crystal & space group & system & method & remark & result \\
\hline
La₂MgNiO₆ & R3̄, #148 & O vacancy defect & HSE06 & further charges may be stable & E(+/0) - E_VBM 1.55 eV; donor ionization energy (+/0) 1.13 eV \\
RhPt & Pmmn, #59 & - & r²SCAN & - & η of the EFG at Rh 0.52; platinum electric field gradient (Vzz) -1.60 ×10²¹ V/m²; η of the EFG at Pt 0.58 \\
VRhIrGa & I4̄m2, #119 & - & r2SCAN + SOC & - & Ir orbital magnetic moment (spin quantization axis along [1 1̄ 0]) 0.014 μ_B \\
La2ScAlO6 & P21/c & Sc on La's site & r2SCAN with HSE06 band edges & - & number of unpaired electrons in the -2 charge state 2 \\
V₆Ru₅Pt & Immm, #71 & - & r²SCAN & - & atomic volume 13.7 A^3/atom \\
EuCoF₆ & P1̄, #2 & - & r2SCAN+U & - & nearest-neighbour bond length d(Co–F) 1.88 Å; nearest-neighbour bond length d(Eu–F) 2.22 Å \\
C₁₈H₁₄HgN₄S₂ & P1̄, #2 & - & r2SCAN+rVV10 & - & mercury electric field gradient (Vzz) -32.4 ×10²¹ V/m²; η of the EFG at Hg 0.99; unsigned quadrupole coupling constant (QCC) of Hg 303 MHz; maximum mercury nuclear quadrupole resonance (NQR) frequency 174 MHz \\
SmPtSi & I4₁md, #109 & - & r²SCAN & - & platinum electric field gradient (Vzz) 37.0 ×10²¹ V/m²; η of the EFG at Pt 0.12 \\
Li₂NbO₃ & P1̄, #2 & - & r²SCAN & - & average Bader volume per Li atom 2.9 Å^3; average Bader volume per Nb atom 10.1 Å^3; average Bader volume per O atom 13.5 Å^3 \\
MgNiRhO₄ & Imma, #74 & - & r²SCAN & - & spin-wave stiffness 561 meV Å²; micromagnetic exchange constant 3.0 pJ/m \\
Sr₆AlMo₃O₁₄ & C2, #5 & - & r2SCAN+U shifted to the HSE06 gap & - & direct absorption coefficient at 589 nm 7.4 per μm \\
TiRhAuZn & P4mm, #99 & 197Au Mössbauer spectrum & r²SCAN & - & Au quadrupole splitting -0.57 mm/s; gold electric field gradient (Vzz) -5.40 ×10²¹ V/m²; η of the EFG at Au 0.00 \\